First-principles data

Within PBE, C49 zirconium disilicide ((001) plane strained biaxially by +3.6%, remaining dimensions unchanged) is found to have an average nearest-neighbor distance ⟨dNN⟩ of 2.628 Å, a distance from zirconium to the closest atom in its first coordination shell of 2.785 Å and a first-shell Zr bond distance (max.) of 3.101 Å.
Li2BiAsF12 in P-1 (-0.8% biaxial strain in the (001) plane) was studied in PBE, where its lattice parameter a equals 5.308 Å, its unit-cell parameter b equals 5.482 Å, its cell length c equals 9.287 Å, its density ρ equals 3.878 g/cc, its average nearest-neighbor distance ⟨dNN⟩ equals 1.910 Å and its distance from arsenic to the closest atom in its first coordination shell equals 1.767 Å.
Within REBO (force field), a sheet of MoS2 (+2% biaxial strain in its plane) (remark: without LO-TO splitting) is found to have a highest phonon wavenumber at q = 0 (without LO–TO splitting) of 497 cm^-1.
Within CHGNet 0.3.0 (machine-learned potential), CsK3Cl4 in Pm-3m (+0.8% biaxial strain in the (001) plane) is found to have a mean atomic volume of 36 Å3/atom.
Within PBEsol, K2PbClF6 in Fm-3m is found to have a mean atomic volume of 21 Å3/atom.
Within PBE, SrCaTiSnO₆ in I-4, No. 82 ((100) biaxial strain, ε = -0.5%) is found to have a mean atomic volume of 12 Å3/atom.
Within GFN1-xTB (tight binding), SnGe2Si5 in P3m1 is found to have an average DOS within approximately ±0.2 eV of the Fermi level of 0.101 states/eV per atom.
IrNi₃Si₄ in Pm, No. 6 was studied in MACE-MPA-0 (machine-learned potential), where its incompressibility equals 169 GPa.